First-principles data

cubic Ga6Pd7Sc4 in Im-3m by DFT (r2SCAN) -> ωp 3.08 eV, root-mean-square Fermi velocity 3.73 ×10⁵ m/s, product of electrical resistivity ρ and carrier mean free path λ 21.4 ×10⁻¹⁶ Ω m²
trigonal CuF6HgK in P312 by hybrid DFT (HSE06) -> calculated Eg (direct) 3.58 eV, calculated electronic band gap Eg with SOC included 3.35 eV